Relaxed structures from a DFT study of Co at the coincidence interface of Mo(110) with Ti(0001)

They can include metastable forms and reference structures, such as a clean host or a free molecule. Learned potentials proposed many of the starting structures, and made any amorphous part.

A periodic cell (CoMo90Ti56, net moment 2.1 μB), relaxed in r2SCAN with the first 29 atoms held:
147
Lattice="0 7.7175 0 -13.6428 0 0 -0.4604 0.2847 22.5876" pbc="T T T"
Ti -8.291 3.054 19.287
Ti -9.329 5.986 19.28
Ti -10.351 1.197 19.369
Ti -13.25 1.734 19.386
Ti -2.464 1.994 19.376
Ti -5.329 2.305 19.384
Ti -11.328 4.028 19.397
Ti -0.557 4.403 19.378
Ti -3.414 4.654 19.372
Ti -6.286 5.035 19.383
Ti -12.299 6.763 19.404
Ti -1.513 7.059 19.379
Ti -4.371 7.33 19.373
Ti -7.268 7.846 19.357
Mo -0.627 0.633 21.62
Mo -8.83 0.688 21.631
Mo -3.367 0.73 21.611
Mo -9.736 3.237 21.642
Mo -1.538 3.235 21.611
Mo -4.283 3.332 21.618
Mo -13.357 5.752 21.632
Mo -2.453 5.841 21.608
Mo -7.922 5.859 21.638
Mo -5.194 5.923 21.632
Mo -11.559 0.61 21.684
Mo -6.092 0.772 21.662
Mo -12.452 3.169 21.651
Mo -7.003 3.317 21.664
Mo -10.648 5.784 21.671
Mo -4.736 1.71 1.25
Mo -2.008 1.692 1.231
Mo -0.188 4.249 1.238
Mo -2.917 4.273 1.232
Mo -3.828 6.85 1.24
Mo -1.098 6.828 1.234
Mo -12.922 1.674 1.252
Mo -10.178 1.664 1.286
Mo -7.468 1.706 1.297
Mo -11.092 4.234 1.271
Mo -8.37 4.264 1.303
Mo -5.649 4.288 1.259
Mo -12.01 6.813 1.262
Mo -9.272 6.818 1.302
Mo -6.561 6.86 1.276
Mo -11.117 0.401 3.486
Mo -8.373 0.403 3.493
Mo -5.641 0.405 3.49
Mo -2.923 0.408 3.476
Mo -0.204 0.397 3.474
Mo -12.025 2.969 3.478
Mo -9.29 2.977 3.494
Mo -6.548 2.975 3.493
Mo -3.831 2.983 3.479
Mo -1.112 2.974 3.474
Mo -12.935 5.54 3.476
Mo -10.205 5.549 3.49
Mo -7.459 5.546 3.495
Mo -2.019 5.549 3.471
Mo -4.735 5.554 3.481
Mo -12.948 1.686 5.709
Mo -10.208 1.686 5.704
Mo -7.473 1.691 5.721
Mo -4.748 1.694 5.726
Mo -2.029 1.687 5.718
Mo -11.123 4.257 5.708
Mo -8.383 4.261 5.715
Mo -5.657 4.267 5.728
Mo -2.934 4.262 5.721
Mo -0.216 4.257 5.707
Mo -12.038 6.831 5.707
Mo -9.295 6.832 5.712
Mo -6.561 6.838 5.72
Mo -3.841 6.836 5.724
Mo -1.121 6.831 5.715
Mo -11.124 0.392 7.915
Mo -8.391 0.417 7.918
Mo -0.217 0.387 7.935
Mo -12.038 2.958 7.909
Mo -9.306 2.981 7.922
Mo -1.123 2.962 7.945
Mo -12.947 5.533 7.927
Mo -10.219 5.544 7.914
Mo -7.492 5.561 7.947
Mo -5.672 0.415 7.959
Mo -2.942 0.4 7.957
Mo -6.579 2.992 7.955
Mo -3.854 2.979 7.96
Mo -2.033 5.539 7.952
Mo -4.762 5.558 7.962
Mo -12.938 1.629 10.134
Mo -10.218 1.673 10.121
Mo -13.847 4.219 10.144
Mo -11.128 4.229 10.102
Mo -8.424 4.3 10.136
Mo -12.038 6.785 10.111
Mo -9.334 6.84 10.124
Mo -7.517 1.749 10.162
Mo -4.778 1.724 10.166
Mo -2.037 1.671 10.158
Mo -5.693 4.316 10.168
Mo -2.945 4.263 10.165
Mo -3.864 6.849 10.168
Mo -1.123 6.796 10.156
Mo -6.613 6.89 10.165
Ti -12.02 2.726 12.301
Co -10.319 5.516 12.252
Ti -13.816 0.253 12.379
Ti -2.944 0.393 12.399
Ti -5.727 0.538 12.408
Ti -8.5 0.666 12.408
Ti -1.088 2.876 12.39
Ti -3.857 3.023 12.398
Ti -6.643 3.171 12.422
Ti -9.428 3.258 12.433
Ti -12.82 5.373 12.362
Ti -1.997 5.498 12.418
Ti -4.821 5.638 12.421
Ti -7.672 5.752 12.38
Ti -11.09 7.836 12.368
Ti -9.398 6.047 14.559
Ti -13.161 1.633 14.725
Ti -2.418 1.997 14.731
Ti -11.272 3.908 14.724
Ti -0.474 4.344 14.723
Ti -3.393 4.669 14.743
Ti -6.31 5.106 14.738
Ti -12.247 6.669 14.712
Ti -1.456 7.041 14.74
Ti -4.337 7.375 14.749
Ti -10.236 1.223 14.826
Ti -5.275 2.385 14.755
Ti -7.25 7.87 14.781
Ti -8.133 2.995 14.872
Ti -0.931 2.661 17.041
Ti -9.687 4.127 17.023
Ti -1.893 5.379 17.043
Ti -4.783 5.765 17.045
Ti -7.652 6.17 17.035
Ti -10.683 6.992 17.022
Ti -2.861 0.362 17.052
Ti -5.727 0.747 17.05
Ti -8.604 1.235 17.088
Ti -11.683 2.145 17.069
Ti -3.801 3.048 17.065
Ti -6.598 3.478 17.088
Ti -12.628 4.911 17.072
Ti -13.592 7.655 17.062

A periodic cell (CoMo89Ti56, net moment 1.7 μB), relaxed in r2SCAN with the first 29 atoms held:
146
Lattice="0 7.7175 0 -13.6428 0 0 -0.4604 0.2847 22.5876" pbc="T T T"
Ti -8.291 3.054 19.287
Ti -9.329 5.986 19.28
Ti -10.351 1.197 19.369
Ti -13.25 1.734 19.386
Ti -2.464 1.994 19.376
Ti -5.329 2.305 19.384
Ti -11.328 4.028 19.397
Ti -0.557 4.403 19.378
Ti -3.414 4.654 19.372
Ti -6.286 5.035 19.383
Ti -12.299 6.763 19.404
Ti -1.513 7.059 19.379
Ti -4.371 7.33 19.373
Ti -7.268 7.846 19.357
Mo -0.627 0.633 21.62
Mo -8.83 0.688 21.631
Mo -3.367 0.73 21.611
Mo -9.736 3.237 21.642
Mo -1.538 3.235 21.611
Mo -4.283 3.332 21.618
Mo -13.357 5.752 21.632
Mo -2.453 5.841 21.608
Mo -7.922 5.859 21.638
Mo -5.194 5.923 21.632
Mo -11.559 0.61 21.684
Mo -6.092 0.772 21.662
Mo -12.452 3.169 21.651
Mo -7.003 3.317 21.664
Mo -10.648 5.784 21.671
Mo -1.997 1.692 1.236
Mo -0.177 4.249 1.243
Mo -2.906 4.272 1.235
Mo -3.815 6.849 1.244
Mo -1.087 6.828 1.238
Mo -12.911 1.674 1.255
Mo -10.166 1.664 1.287
Mo -7.456 1.707 1.299
Mo -4.726 1.707 1.254
Mo -11.081 4.234 1.272
Mo -8.359 4.264 1.307
Mo -5.639 4.288 1.261
Mo -11.999 6.815 1.265
Mo -9.261 6.819 1.305
Mo -6.551 6.86 1.277
Mo -11.095 0.4 3.494
Mo -8.353 0.404 3.498
Mo -5.619 0.407 3.49
Mo -2.899 0.408 3.481
Mo -0.18 0.396 3.482
Mo -12.002 2.968 3.485
Mo -9.27 2.979 3.499
Mo -6.526 2.977 3.496
Mo -3.807 2.985 3.485
Mo -1.089 2.974 3.481
Mo -12.912 5.537 3.483
Mo -10.186 5.549 3.495
Mo -7.438 5.547 3.498
Mo -4.713 5.556 3.484
Mo -1.995 5.55 3.481
Mo -12.915 1.688 5.719
Mo -10.176 1.687 5.719
Mo -7.437 1.692 5.72
Mo -4.712 1.693 5.727
Mo -1.993 1.685 5.726
Mo -11.086 4.256 5.726
Mo -8.352 4.263 5.712
Mo -5.623 4.271 5.728
Mo -2.9 4.262 5.728
Mo -0.178 4.255 5.723
Mo -12.005 6.832 5.716
Mo -9.264 6.83 5.711
Mo -6.533 6.841 5.731
Mo -3.811 6.84 5.734
Mo -1.087 6.827 5.725
Mo -11.077 0.385 7.911
Mo -8.369 0.425 7.941
Mo -11.98 2.948 7.934
Mo -9.237 2.972 7.937
Mo -6.528 3.006 7.928
Mo -12.895 5.522 7.947
Mo -10.167 5.545 7.911
Mo -7.454 5.574 7.939
Mo -5.651 0.442 7.972
Mo -2.902 0.404 7.973
Mo -0.166 0.384 7.951
Mo -3.809 2.98 7.969
Mo -1.08 2.962 7.962
Mo -1.989 5.539 7.968
Mo -4.72 5.567 7.97
Mo -12.911 1.611 10.127
Co -7.424 1.773 10.087
Mo -8.347 4.284 10.129
Mo -5.662 4.309 10.144
Mo -11.992 6.784 10.123
Mo -9.247 6.89 10.141
Mo -6.556 6.938 10.138
Mo -1.984 1.644 10.175
Mo -10.153 1.705 10.158
Mo -4.744 1.742 10.161
Mo -13.802 4.176 10.153
Mo -11.068 4.242 10.151
Mo -2.906 4.249 10.177
Mo -1.077 6.766 10.168
Mo -3.829 6.851 10.17
Ti -8.635 1.225 12.328
Ti -6.731 3.337 12.345
Ti -2.908 0.378 12.407
Ti -5.77 0.628 12.371
Ti -11.723 2.258 12.422
Ti -0.985 2.764 12.417
Ti -3.858 3.026 12.392
Ti -12.714 5.064 12.407
Ti -1.949 5.437 12.411
Ti -4.81 5.686 12.399
Ti -7.671 6.063 12.368
Ti -13.671 7.787 12.406
Ti -9.714 4.161 12.524
Ti -10.701 7.074 12.489
Ti -7.355 0.275 14.668
Ti -10.332 1.103 14.711
Ti -13.246 1.593 14.741
Ti -2.485 2.014 14.733
Ti -5.388 2.452 14.69
Ti -8.297 3.075 14.692
Ti -11.377 3.849 14.744
Ti -0.563 4.326 14.736
Ti -3.452 4.714 14.729
Ti -6.376 5.196 14.68
Ti -9.317 5.97 14.733
Ti -12.311 6.591 14.74
Ti -1.52 7.033 14.727
Ti -4.425 7.435 14.717
Ti -2.888 0.365 17.046
Ti -5.764 0.787 17.03
Ti -3.852 3.063 17.047
Ti -6.69 3.512 17.029
Ti -9.686 4.135 17.049
Ti -1.922 5.379 17.049
Ti -4.808 5.775 17.044
Ti -7.638 6.253 17.043
Ti -8.656 1.293 17.052
Ti -11.673 2.119 17.083
Ti -0.954 2.662 17.053
Ti -12.642 4.903 17.091
Ti -10.714 7.024 17.067
Ti -13.631 7.643 17.076

A periodic cell (CoMo89Ti56, net moment 1.6 μB), relaxed in r2SCAN with the first 29 atoms held:
146
Lattice="0 7.7175 0 -13.6428 0 0 -0.4604 0.2847 22.5876" pbc="T T T"
Ti -8.291 3.054 19.287
Ti -9.329 5.986 19.28
Ti -10.351 1.197 19.369
Ti -13.25 1.734 19.386
Ti -2.464 1.994 19.376
Ti -5.329 2.305 19.384
Ti -11.328 4.028 19.397
Ti -0.557 4.403 19.378
Ti -3.414 4.654 19.372
Ti -6.286 5.035 19.383
Ti -12.299 6.763 19.404
Ti -1.513 7.059 19.379
Ti -4.371 7.33 19.373
Ti -7.268 7.846 19.357
Mo -0.627 0.633 21.62
Mo -8.83 0.688 21.631
Mo -3.367 0.73 21.611
Mo -9.736 3.237 21.642
Mo -1.538 3.235 21.611
Mo -4.283 3.332 21.618
Mo -13.357 5.752 21.632
Mo -2.453 5.841 21.608
Mo -7.922 5.859 21.638
Mo -5.194 5.923 21.632
Mo -11.559 0.61 21.684
Mo -6.092 0.772 21.662
Mo -12.452 3.169 21.651
Mo -7.003 3.317 21.664
Mo -10.648 5.784 21.671
Mo -1.998 1.698 1.235
Mo -2.908 4.279 1.236
Mo -0.178 4.255 1.243
Mo -1.089 6.835 1.238
Mo -3.816 6.855 1.242
Mo -12.912 1.682 1.253
Mo -10.167 1.672 1.288
Mo -7.459 1.715 1.298
Mo -4.727 1.715 1.255
Mo -11.081 4.242 1.271
Mo -8.36 4.272 1.307
Mo -5.641 4.294 1.263
Mo -12 6.82 1.265
Mo -9.261 6.827 1.304
Mo -6.551 6.868 1.279
Mo -11.098 0.414 3.49
Mo -8.355 0.417 3.499
Mo -5.622 0.421 3.491
Mo -2.905 0.422 3.483
Mo -0.183 0.408 3.481
Mo -12.006 2.982 3.486
Mo -9.272 2.993 3.499
Mo -6.53 2.99 3.497
Mo -3.81 2.997 3.483
Mo -1.093 2.986 3.479
Mo -12.915 5.551 3.48
Mo -10.186 5.563 3.497
Mo -7.44 5.562 3.499
Mo -4.717 5.57 3.489
Mo -1.998 5.563 3.48
Mo -12.919 1.708 5.713
Mo -10.182 1.705 5.711
Mo -7.447 1.715 5.729
Mo -4.724 1.718 5.738
Mo -1.999 1.704 5.726
Mo -11.094 4.281 5.719
Mo -8.352 4.283 5.718
Mo -5.626 4.288 5.73
Mo -2.905 4.279 5.727
Mo -0.184 4.278 5.718
Mo -12.003 6.849 5.722
Mo -1.09 6.846 5.723
Mo -9.267 6.854 5.711
Mo -6.537 6.864 5.728
Mo -3.811 6.857 5.73
Mo -11.081 0.419 7.909
Mo -0.171 0.406 7.949
Mo -8.372 0.456 7.935
Mo -11.992 2.979 7.917
Mo -9.284 3.022 7.936
Mo -12.897 5.545 7.941
Mo -10.151 5.565 7.931
Mo -7.447 5.609 7.928
Mo -2.904 0.422 7.97
Mo -5.636 0.452 7.968
Mo -6.568 3.044 7.968
Mo -3.817 3.008 7.973
Mo -1.082 2.984 7.955
Mo -4.724 5.584 7.97
Mo -1.994 5.562 7.967
Mo -12.91 1.652 10.116
Mo -10.161 1.769 10.148
Mo -7.47 1.831 10.131
Mo -13.82 4.207 10.142
Co -8.342 4.381 10.083
Mo -11.989 6.831 10.132
Mo -9.266 6.887 10.135
Mo -6.578 6.927 10.141
Mo -1.996 1.665 10.171
Mo -4.748 1.755 10.167
Mo -11.072 4.297 10.153
Mo -2.901 4.264 10.177
Mo -5.663 4.364 10.156
Mo -1.073 6.785 10.162
Mo -3.825 6.87 10.177
Ti -9.573 3.95 12.342
Ti -2.887 0.377 12.409
Ti -5.745 0.626 12.399
Ti -8.61 1.047 12.382
Ti -0.971 2.744 12.408
Ti -3.844 3.029 12.406
Ti -6.709 3.289 12.363
Ti -12.681 4.999 12.409
Ti -1.927 5.431 12.417
Ti -4.797 5.677 12.394
Ti -7.668 6.022 12.36
Ti -13.656 7.76 12.401
Ti -11.683 2.144 12.452
Ti -10.679 6.916 12.509
Ti -7.327 0.201 14.692
Ti -10.306 1.016 14.717
Ti -13.24 1.579 14.739
Ti -2.469 1.998 14.73
Ti -5.374 2.419 14.708
Ti -8.302 3.019 14.672
Ti -11.302 3.825 14.701
Ti -0.542 4.293 14.736
Ti -3.435 4.697 14.737
Ti -6.353 5.156 14.688
Ti -9.279 5.855 14.703
Ti -12.321 6.561 14.743
Ti -1.508 7.018 14.729
Ti -4.4 7.407 14.727
Ti -2.878 0.35 17.047
Ti -5.752 0.766 17.041
Ti -3.844 3.05 17.049
Ti -6.689 3.493 17.031
Ti -9.672 4.108 17.04
Ti -1.906 5.367 17.044
Ti -4.801 5.762 17.044
Ti -7.642 6.227 17.047
Ti -8.647 1.279 17.06
Ti -11.663 2.097 17.075
Ti -0.948 2.644 17.058
Ti -12.623 4.873 17.081
Ti -10.691 6.983 17.06
Ti -13.616 7.629 17.076

A periodic cell (CoMo89Ti56, net moment 1.6 μB), relaxed in r2SCAN with the first 29 atoms held:
146
Lattice="0 7.7175 0 -13.6428 0 0 -0.4604 0.2847 22.5876" pbc="T T T"
Ti -8.291 3.054 19.287
Ti -9.329 5.986 19.28
Ti -10.351 1.197 19.369
Ti -13.25 1.734 19.386
Ti -2.464 1.994 19.376
Ti -5.329 2.305 19.384
Ti -11.328 4.028 19.397
Ti -0.557 4.403 19.378
Ti -3.414 4.654 19.372
Ti -6.286 5.035 19.383
Ti -12.299 6.763 19.404
Ti -1.513 7.059 19.379
Ti -4.371 7.33 19.373
Ti -7.268 7.846 19.357
Mo -0.627 0.633 21.62
Mo -8.83 0.688 21.631
Mo -3.367 0.73 21.611
Mo -9.736 3.237 21.642
Mo -1.538 3.235 21.611
Mo -4.283 3.332 21.618
Mo -13.357 5.752 21.632
Mo -2.453 5.841 21.608
Mo -7.922 5.859 21.638
Mo -5.194 5.923 21.632
Mo -11.559 0.61 21.684
Mo -6.092 0.772 21.662
Mo -12.452 3.169 21.651
Mo -7.003 3.317 21.664
Mo -10.648 5.784 21.671
Mo -2 1.705 1.235
Mo -2.91 4.285 1.235
Mo -0.18 4.262 1.241
Mo -1.091 6.841 1.237
Mo -3.819 6.862 1.244
Mo -12.913 1.687 1.253
Mo -10.167 1.68 1.288
Mo -7.459 1.722 1.3
Mo -4.728 1.721 1.253
Mo -11.082 4.249 1.272
Mo -8.362 4.28 1.306
Mo -5.642 4.301 1.264
Mo -12 6.828 1.264
Mo -9.262 6.834 1.304
Mo -6.552 6.874 1.281
Mo -11.099 0.427 3.493
Mo -8.358 0.431 3.499
Mo -5.626 0.433 3.496
Mo -2.908 0.433 3.482
Mo -0.186 0.422 3.477
Mo -12.009 2.995 3.483
Mo -9.274 3.005 3.499
Mo -6.532 3.004 3.497
Mo -3.815 3.009 3.485
Mo -1.095 2.997 3.478
Mo -12.919 5.564 3.48
Mo -10.188 5.577 3.498
Mo -7.443 5.574 3.5
Mo -4.719 5.58 3.488
Mo -2.002 5.574 3.479
Mo -12.918 1.723 5.719
Mo -10.184 1.727 5.712
Mo -7.451 1.736 5.725
Mo -4.723 1.732 5.734
Mo -2.001 1.72 5.724
Mo -11.1 4.298 5.709
Mo -8.361 4.304 5.726
Mo -5.638 4.311 5.74
Mo -2.911 4.297 5.726
Mo -0.189 4.298 5.713
Mo -12.01 6.873 5.715
Mo -9.268 6.872 5.718
Mo -6.541 6.881 5.731
Mo -3.816 6.872 5.731
Mo -1.095 6.867 5.72
Mo -11.064 0.438 7.926
Mo -0.172 0.425 7.945
Mo -8.367 0.49 7.928
Mo -11.995 3.01 7.909
Mo -9.29 3.052 7.928
Mo -12.906 5.571 7.927
Mo -10.196 5.615 7.93
Mo -2.909 0.442 7.971
Mo -5.64 0.468 7.969
Mo -3.819 3.023 7.972
Mo -1.089 3.005 7.951
Mo -6.553 3.052 7.965
Mo -7.485 5.644 7.964
Mo -4.732 5.609 7.973
Mo -1.996 5.581 7.962
Mo -12.913 1.695 10.113
Mo -10.183 1.769 10.144
Mo -7.492 1.821 10.137
Mo -13.82 4.237 10.126
Mo -8.384 4.434 10.123
Mo -11.993 6.879 10.139
Co -9.262 6.982 10.083
Mo -1.991 1.679 10.168
Mo -4.743 1.772 10.176
Mo -2.914 4.282 10.174
Mo -11.076 4.354 10.153
Mo -5.666 4.376 10.163
Mo -1.088 6.807 10.156
Mo -3.819 6.883 10.178
Mo -6.581 6.982 10.151
Ti -2.868 0.375 12.415
Ti -5.737 0.615 12.396
Ti -8.607 1.013 12.386
Ti -0.953 2.726 12.402
Ti -3.822 3.03 12.408
Ti -6.68 3.292 12.398
Ti -9.552 3.776 12.413
Ti -12.654 4.919 12.424
Ti -1.919 5.413 12.41
Ti -4.786 5.68 12.408
Ti -7.653 5.965 12.358
Ti -10.531 6.706 12.354
Ti -13.631 7.711 12.403
Ti -11.665 1.983 12.469
Ti -10.28 0.927 14.701
Ti -13.253 1.552 14.746
Ti -2.455 1.986 14.731
Ti -5.348 2.393 14.72
Ti -8.265 2.938 14.709
Ti -11.291 3.751 14.697
Ti -0.536 4.283 14.734
Ti -3.422 4.68 14.736
Ti -6.343 5.127 14.704
Ti -9.272 5.801 14.677
Ti -12.257 6.543 14.703
Ti -1.49 6.988 14.728
Ti -4.383 7.389 14.736
Ti -7.314 7.87 14.697
Ti -2.862 0.34 17.043
Ti -5.748 0.752 17.039
Ti -6.675 3.475 17.044
Ti -9.669 4.091 17.044
Ti -1.901 5.351 17.048
Ti -4.793 5.749 17.047
Ti -10.682 6.954 17.047
Ti -8.647 1.249 17.066
Ti -11.645 2.066 17.073
Ti -0.937 2.631 17.058
Ti -3.833 3.034 17.053
Ti -12.611 4.854 17.071
Ti -7.64 6.207 17.051
Ti -13.599 7.6 17.067

A periodic cell (CoMo89Ti56, net moment 1.7 μB), relaxed in r2SCAN with the first 29 atoms held:
146
Lattice="0 7.7175 0 -13.6428 0 0 -0.4604 0.2847 22.5876" pbc="T T T"
Ti -8.291 3.054 19.287
Ti -9.329 5.986 19.28
Ti -10.351 1.197 19.369
Ti -13.25 1.734 19.386
Ti -2.464 1.994 19.376
Ti -5.329 2.305 19.384
Ti -11.328 4.028 19.397
Ti -0.557 4.403 19.378
Ti -3.414 4.654 19.372
Ti -6.286 5.035 19.383
Ti -12.299 6.763 19.404
Ti -1.513 7.059 19.379
Ti -4.371 7.33 19.373
Ti -7.268 7.846 19.357
Mo -0.627 0.633 21.62
Mo -8.83 0.688 21.631
Mo -3.367 0.73 21.611
Mo -9.736 3.237 21.642
Mo -1.538 3.235 21.611
Mo -4.283 3.332 21.618
Mo -13.357 5.752 21.632
Mo -2.453 5.841 21.608
Mo -7.922 5.859 21.638
Mo -5.194 5.923 21.632
Mo -11.559 0.61 21.684
Mo -6.092 0.772 21.662
Mo -12.452 3.169 21.651
Mo -7.003 3.317 21.664
Mo -10.648 5.784 21.671
Mo -1.997 1.695 1.236
Mo -2.907 4.275 1.236
Mo -0.178 4.252 1.242
Mo -1.088 6.832 1.237
Mo -3.816 6.852 1.244
Mo -12.912 1.677 1.254
Mo -10.167 1.668 1.287
Mo -7.457 1.711 1.299
Mo -4.726 1.711 1.254
Mo -11.082 4.239 1.272
Mo -8.36 4.268 1.306
Mo -5.639 4.289 1.261
Mo -12 6.817 1.265
Mo -9.262 6.823 1.303
Mo -6.551 6.863 1.28
Mo -11.097 0.406 3.492
Mo -8.357 0.411 3.497
Mo -5.621 0.411 3.492
Mo -2.903 0.412 3.482
Mo -0.183 0.401 3.48
Mo -12.006 2.973 3.485
Mo -9.274 2.985 3.498
Mo -6.529 2.983 3.496
Mo -3.808 2.99 3.484
Mo -1.091 2.979 3.48
Mo -12.916 5.543 3.48
Mo -10.187 5.555 3.496
Mo -7.441 5.554 3.495
Mo -4.715 5.56 3.488
Mo -1.996 5.554 3.481
Mo -12.916 1.694 5.719
Mo -10.183 1.696 5.717
Mo -7.446 1.702 5.722
Mo -4.715 1.703 5.729
Mo -1.994 1.692 5.726
Mo -11.097 4.272 5.717
Mo -8.353 4.271 5.71
Mo -5.626 4.28 5.728
Mo -2.9 4.268 5.728
Mo -0.176 4.262 5.728
Mo -12.011 6.841 5.71
Mo -9.269 6.839 5.716
Mo -3.807 6.845 5.729
Mo -1.088 6.835 5.723
Mo -6.541 6.854 5.733
Mo -11.081 0.395 7.923
Mo -8.394 0.454 7.937
Mo -11.968 2.948 7.939
Mo -9.28 3.007 7.917
Mo -6.543 3.008 7.949
Mo -12.896 5.53 7.945
Mo -10.182 5.559 7.907
Mo -7.463 5.588 7.941
Mo -5.632 0.432 7.956
Mo -2.898 0.408 7.972
Mo -0.167 0.391 7.958
Mo -3.81 2.991 7.97
Mo -1.078 2.968 7.961
Mo -1.99 5.547 7.969
Mo -4.72 5.571 7.966
Mo -12.901 1.613 10.108
Co -10.166 1.718 10.1
Mo -7.454 1.79 10.094
Mo -13.792 4.186 10.145
Mo -8.379 4.307 10.127
Mo -11.975 6.815 10.137
Mo -9.278 6.885 10.146
Mo -6.568 6.937 10.135
Mo -4.726 1.75 10.169
Mo -1.994 1.658 10.175
Mo -11.072 4.241 10.151
Mo -2.9 4.259 10.176
Mo -5.65 4.355 10.157
Mo -1.069 6.768 10.171
Mo -3.822 6.868 10.174
Ti -8.696 1.156 12.306
Ti -11.68 2.198 12.338
Ti -2.894 0.382 12.413
Ti -5.764 0.648 12.398
Ti -0.965 2.756 12.408
Ti -3.836 3.041 12.409
Ti -6.704 3.321 12.376
Ti -12.711 5.027 12.407
Ti -1.937 5.437 12.412
Ti -4.804 5.693 12.407
Ti -7.679 6.071 12.394
Ti -13.652 7.785 12.401
Ti -9.672 4.123 12.527
Ti -10.707 6.987 12.54
Ti -7.362 0.264 14.673
Ti -10.33 1.09 14.673
Ti -13.22 1.59 14.724
Ti -2.467 2.009 14.729
Ti -5.36 2.453 14.71
Ti -8.28 3.044 14.706
Ti -11.364 3.82 14.711
Ti -0.563 4.313 14.742
Ti -3.444 4.716 14.734
Ti -6.367 5.196 14.69
Ti -12.321 6.563 14.746
Ti -1.511 7.032 14.726
Ti -4.415 7.427 14.725
Ti -9.293 5.925 14.754
Ti -2.884 0.36 17.048
Ti -5.763 0.78 17.034
Ti -6.687 3.508 17.035
Ti -9.686 4.117 17.049
Ti -1.913 5.379 17.047
Ti -4.801 5.766 17.049
Ti -8.652 1.279 17.056
Ti -11.668 2.111 17.074
Ti -0.946 2.649 17.053
Ti -3.837 3.059 17.054
Ti -12.626 4.888 17.087
Ti -7.63 6.246 17.054
Ti -10.712 7.021 17.068
Ti -13.627 7.637 17.074

A periodic cell (CoMo89Ti56, net moment 1.8 μB), relaxed in r2SCAN with the first 29 atoms held:
146
Lattice="0 7.7175 0 -13.6428 0 0 -0.4604 0.2847 22.5876" pbc="T T T"
Ti -8.291 3.054 19.287
Ti -9.329 5.986 19.28
Ti -10.351 1.197 19.369
Ti -13.25 1.734 19.386
Ti -2.464 1.994 19.376
Ti -5.329 2.305 19.384
Ti -11.328 4.028 19.397
Ti -0.557 4.403 19.378
Ti -3.414 4.654 19.372
Ti -6.286 5.035 19.383
Ti -12.299 6.763 19.404
Ti -1.513 7.059 19.379
Ti -4.371 7.33 19.373
Ti -7.268 7.846 19.357
Mo -0.627 0.633 21.62
Mo -8.83 0.688 21.631
Mo -3.367 0.73 21.611
Mo -9.736 3.237 21.642
Mo -1.538 3.235 21.611
Mo -4.283 3.332 21.618
Mo -13.357 5.752 21.632
Mo -2.453 5.841 21.608
Mo -7.922 5.859 21.638
Mo -5.194 5.923 21.632
Mo -11.559 0.61 21.684
Mo -6.092 0.772 21.662
Mo -12.452 3.169 21.651
Mo -7.003 3.317 21.664
Mo -10.648 5.784 21.671
Mo -1.997 1.696 1.236
Mo -2.908 4.277 1.236
Mo -0.178 4.253 1.24
Mo -1.088 6.832 1.237
Mo -3.817 6.854 1.242
Mo -12.913 1.678 1.254
Mo -10.169 1.67 1.287
Mo -7.458 1.712 1.3
Mo -4.727 1.712 1.254
Mo -11.083 4.24 1.272
Mo -8.361 4.269 1.306
Mo -5.64 4.292 1.262
Mo -12.002 6.819 1.266
Mo -9.263 6.824 1.304
Mo -6.552 6.864 1.28
Mo -11.1 0.408 3.492
Mo -8.36 0.413 3.497
Mo -5.623 0.412 3.494
Mo -2.904 0.412 3.482
Mo -0.185 0.403 3.481
Mo -12.009 2.976 3.486
Mo -9.275 2.988 3.5
Mo -6.531 2.983 3.497
Mo -3.811 2.99 3.483
Mo -1.093 2.98 3.478
Mo -12.918 5.547 3.483
Mo -10.189 5.558 3.495
Mo -7.444 5.556 3.499
Mo -4.716 5.56 3.488
Mo -1.999 5.554 3.477
Mo -12.925 1.699 5.716
Mo -10.191 1.699 5.72
Mo -7.448 1.704 5.723
Mo -4.715 1.706 5.728
Mo -1.998 1.698 5.724
Mo -11.101 4.274 5.713
Mo -8.359 4.274 5.716
Mo -5.626 4.281 5.73
Mo -2.896 4.268 5.733
Mo -0.184 4.269 5.725
Mo -12.013 6.843 5.712
Mo -9.279 6.848 5.724
Mo -3.807 6.846 5.729
Mo -1.091 6.838 5.722
Mo -6.539 6.854 5.728
Mo -11.124 0.419 7.936
Mo -8.383 0.446 7.931
Mo -0.183 0.386 7.934
Mo -11.994 2.97 7.943
Mo -9.287 3.008 7.912
Mo -6.544 3.01 7.943
Mo -12.906 5.537 7.946
Mo -10.194 5.563 7.911
Mo -7.463 5.588 7.94
Mo -5.629 0.431 7.956
Mo -2.9 0.412 7.97
Mo -3.806 2.99 7.971
Mo -1.06 2.951 7.976
Mo -1.988 5.544 7.975
Mo -4.72 5.574 7.965
Co -12.929 1.621 10.095
Mo -7.443 1.787 10.112
Mo -11.103 4.228 10.15
Mo -8.362 4.33 10.114
Mo -12.003 6.823 10.136
Mo -9.28 6.872 10.142
Mo -6.555 6.941 10.141
Mo -10.198 1.692 10.163
Mo -1.972 1.661 10.169
Mo -4.734 1.759 10.166
Mo -13.805 4.176 10.153
Mo -2.89 4.273 10.174
Mo -5.641 4.353 10.157
Mo -1.055 6.813 10.157
Mo -3.812 6.876 10.176
Ti -2.866 0.402 12.401
Ti -5.744 0.644 12.406
Ti -8.648 1.132 12.388
Ti -11.744 2.186 12.356
Ti -0.955 2.767 12.391
Ti -3.825 3.043 12.402
Ti -6.688 3.327 12.391
Ti -12.72 5.044 12.395
Ti -1.929 5.446 12.407
Ti -4.788 5.696 12.405
Ti -7.661 6.04 12.389
Ti -13.616 7.789 12.362
Ti -9.648 4.023 12.491
Ti -10.661 6.929 12.524
Ti -7.334 0.232 14.694
Ti -10.335 1.077 14.706
Ti -13.232 1.581 14.701
Ti -2.463 2.013 14.728
Ti -5.354 2.441 14.712
Ti -8.266 3.033 14.72
Ti -11.357 3.823 14.701
Ti -0.552 4.307 14.737
Ti -3.435 4.709 14.734
Ti -6.347 5.186 14.699
Ti -9.284 5.904 14.741
Ti -12.319 6.565 14.742
Ti -1.49 7.035 14.711
Ti -4.39 7.421 14.724
Ti -2.875 0.358 17.046
Ti -5.752 0.774 17.037
Ti -0.943 2.648 17.049
Ti -6.676 3.501 17.041
Ti -9.687 4.112 17.044
Ti -1.905 5.379 17.043
Ti -4.795 5.768 17.05
Ti -8.65 1.272 17.058
Ti -11.671 2.109 17.07
Ti -3.834 3.057 17.053
Ti -12.623 4.885 17.084
Ti -7.631 6.233 17.055
Ti -10.707 7.008 17.061
Ti -13.619 7.636 17.069
